DFT results

At the r2SCAN meta-GGA level, NaLiRh5CuAu4In20(100) (Cm) (remark: on the NaRhAuIn4 side of (100), C next to Rh, O to In and Na) shows a barrier to splitting adsorbed CO2 in r2SCAN of 1.02 eV, a transition-state energy for splitting CO2 in r2SCAN of -0.03 eV and an energy of CO2's fragments side by side in r2SCAN of -1.23 eV.
At the r²SCAN+rVV10 level, Ta3Ir4Al2Sb3 (P-42m) shows a net moment of 0.00 μB/atom.
According to the study of a defect (r²SCAN, against HSE06's band edges), Na(i) in SiO2 (C2/m) has a defect's formation energy in mid-gap, under the growth that favours it of -0.76 eV and a mid-gap cost of interstitial Na from its element of -1.78 eV.
At the HSE06 hybrid DFT level, Rb3Ta5O14 (P-62m) shows a calculated band gap of 3.77 eV.
At the r2SCAN meta-GGA level, Mg7Pt8Tl (I4/mmm) shows an energy of formation of -0.81 eV/atom.
At the r2SCAN meta-GGA level, VNi20Al2B6 (Fm-3m) shows a volume of 9.6 Å³/atom.
According to r²SCAN+rVV10, OsSbS (Fdd2) has a density of 10.27 g/cm³, an energy above competing phases of 30 meV/atom and a cohesive energy of 5.14 eV/atom. Experimentally, OsSbS (arsenopyrite type, P21/c) has a density of 10.35 g/cm³ (298 K, X-ray density).
At the r2SCAN meta-GGA level, Y2Si4N7 (P1) shows a net moment of 0.00 μB/atom.
According to HSE06 hybrid DFT, SnGe4Si (P42/n) has a calculated band gap of 0.62 eV.
At the r²SCAN+rVV10 level, BaB38N38 (P-1) shows an energy of formation of -1.35 eV/atom.
According to r²SCAN+rVV10, Rb4MgBr6 (R-3c) has a density of 3.66 g/cm³, an energy above competing phases of -9 meV/atom and a cohesive energy of 3.21 eV/atom.
At the G₀W₀@r²SCAN (with r²SCAN's spin-orbit coupling added) level, LiNbF6 (R-3) shows a calculated least direct gap by G0W0 with spin-orbit coupling of 9.75 eV and a calculated excess of the least direct gap over the band gap by G0W0 with spin-orbit coupling of 0.00 eV.